| formula | space group | functional | remark | calculated smallest direct gap [eV] | experimental value |
|---|---|---|---|---|---|
| SnBe4SSe4 | Imm2 | PBE+SOC | doubtful: the gap is so narrow that the bands may be crossed or inverted | 0.883 | - |
| orthorhombic MgSiO3 (magnesium metasilicate) | No. 72 | DFT (PBE) | - | 4.772 | MgSiO3 (enstatite, Pbca): band gap 8.8 eV (300 K, normal-incidence specular reflectance) |